Calculated properties

crystal & space group & method & remark & result \\
\hline
Al₂Ga₃YN₆ & Cm, monoclinic & PBE+D2 & doubtful: it includes the strain energy of another functional's geometry & formation energy -0.98 eV per atom \\
Sc₃C₂Br & P3̄m1, trigonal & r²SCAN & - & density 4.163 g/cm³; mean distance to the nearest neighbour 2.386 Å; lattice constant a 3.437 Å; lattice constant c 9.310 Å; mean distance from the Br site to its 6 nearest neighbours 2.965 Å \\
Mn₂MgTe₃ & P3̄m1, trigonal & SevenNet-l3i5 (machine-learned potential) & - & elastic constant C44 12.86 GPa; Poisson's ratio (Hill average) 0.337; longitudinal speed of sound in a polycrystal 3.207 km/s; transverse speed of sound in a polycrystal 1.590 km/s; elastic Debye temperature 181.2 K \\
Mg₂AsCl & R3m, rhombohedral & GGA-PBEsol & - & bulk modulus 29 GPa \\